Simulation summary

monoclinic Ta₂Nb₄C₃ (space group No. 12), C2/m atomic arrangement with 44% mixed pairs by WC (remark: doubtful: it includes the strain energy of another functional's geometry) => E − E(C2/m order, 50% unlike pairs) -0.150 meV atom⁻¹
monoclinic AlSc₂N₃ (space group No. 12), C2/m atomic arrangement with 44% mixed pairs by DFT-LDA => E − E(C2/m order, 50% unlike pairs) -27.28 meV atom⁻¹
Hf2TaC3 (space group C2/m), C2/m order with 44% unlike pairs by r²SCAN+rVV10 (remark: doubtful: it includes the strain energy of another functional's geometry) => E − E(C2/m order, 50% unlike pairs) -7.249 meV atom⁻¹
monoclinic Mg₂ZnO₃ (space group No. 12) by r²SCAN => E − E(C2/m order, 50% unlike pairs) 3.048 meV atom⁻¹